Computed values

trigonal WMoS2Se2 (space group P3m1, trigonal), neutral copper at an interstitial site, 24-atom simulation cell by rev-vdW-DF2 => largest shift of a host atom 0.171 Å
MgAl2 (space group P-3m1), neutral Al-on-Mg antisite, 27-atom cell by DFT (LDA) => mean outward shift of the defect site's first shell of neighbours -0.026 Å, largest shift of a host atom 0.028 Å